First-principles data

crystal	symmetry	case	functional	remark	result
the reaction Ir(cyclo[CCH2CH2CHCHCH2CH2CH])(EtCp)* → Ir(EtCp)* + cyclo[CCH2CH2CHCHCH2CH2CH]* on Si-terminated IrSi(011) (axes b < a < c)	-	-	harmonic transition-state theory on rev-vdW-DF2	this method missed its lab check on barriers; the barrier may be far too high, as the path may not begin at the reactant's lowest pose	log10 of the forward rate constant in s⁻¹ (200 °C) -0.6; log10 of the forward rate constant in s⁻¹ (300 °C) 1.9; log10 of the forward rate constant in s⁻¹ (400 °C) 3.6; log10 of the backward rate constant in s⁻¹ (300 °C, per site at unit coverages) -5.8
4H-SiC	P63mc	C on Si's site next to vanadium (V, which isn't a vacancy) on Si's site, 4H polytype, charge -1, spin 1, on the quasi-cubic site of Si and the quasi-cubic site of Si, about C1 symmetry, nucleus: C with 4 C at 1.61 to 1.68 Å, part of the defect, 3.06 Å from the atom with the most spin	r²SCAN on HSE06 geometries	-	net spin on the atom (in its Voronoi cell) 0.021 electrons
amorphous indium gallium zinc oxide with an atomic ratio of In:Ga:Zn = 10:1:1	-	O atom (bonded to 3 In and 1 Zn; 3.50 Å from the defect) at interstitial H (charge -1; as H on metal; nearest metals In at 1.8 Å, In at 2.8 Å, Zn at 2.9 Å, Ga at 3.2 Å and In at 3.2 Å)	LAK on r²SCAN geometries	such values missed their lab check; a learned potential made the glass; usually not the lowest form at this charge; includes a lasting rearrangement of the glass	quadrupole coupling C_Q of ¹⁷O 2.39 MHz
dissociation of adsorbed CCHN into adsorbed CHC and N on the Co/Si-terminated CoSi2(110) surface	-	-	harmonic transition-state theory on RPBE//rev-vdW-DF2	-	log10 of the forward rate constant in s⁻¹ (200 °C) 1.2; log10 of the forward rate constant in s⁻¹ (300 °C) 3.3; log10 of the forward rate constant in s⁻¹ (400 °C) 4.8; log10 of the backward rate constant in s⁻¹ (300 °C, per site at unit coverages) 8.1
alpha-quartz GeO2	-	pair made of H in an interstitial position and H in an interstitial position, charge +1, spin 1/2, about C1 symmetry, nucleus: O with 2 Ge at 1.73 to 1.74 Å, 1.74 Å from the atom with the most spin	HSE	this charge is never the stable one	principal ¹⁷O hyperfine value (smallest in size) -106 MHz; principal ¹⁷O hyperfine value (middle in size) -106 MHz; principal ¹⁷O hyperfine value (largest in size) -129 MHz; core-polarization part of the isotropic ¹⁷O hyperfine coupling 3.05 MHz
polar o-HfO2 with 12.5% of the cations replaced by Ti	-	(001) film at 0% biaxial strain, one quasi-random Hf28Ti4O64 cell, uniform polarization reversal with oxygen crossing the cation planes, through Pbcm	r²SCAN	the same calculation in r2SCAN+rVV10 missed its lab check; real films switch at far lower fields	intrinsic coercive field from the path's steepest slope (forward) 16.1 MV/cm; intrinsic coercive field from the path's steepest slope (backward) 16.1 MV/cm
clean Si0.5Ge0.5(001)-2×1	-	band of the antisymmetric C-H stretch of CH3 bonded to Si (2 modes per cell) at the reacting site after the step SiH3CH3(g) → SiH2CH3* + H* (at the two atoms of one dimer (bare Si and bare Si)), 2.5 nm² cell	GGA-PBEsol	the product may have lower forms	harmonic wavenumber (intensity-weighted mean) 3044 cm-1
loss of a C atom from CNH2* to the Pt(111) surface, leaving NH2* + C*	-	-	optB88-vdW//rev-vdW-DF2	the same calculation in rev-vdW-DF2 missed its lab check	activation barrier from the adsorbed reactant 2.10 eV